{"formula": "CH₂CH(CH₂)NH₂_ads → CH₂CH(CH₂)NH_ads + H_ads on aluminum-terminated NiAl(100)", "xc": "optB88-vdW//rev-vdW-DF2", "remark": "not checked against measurements", "reaction energy E_rxn, non-interacting separate adsorbates [eV]": -0.95}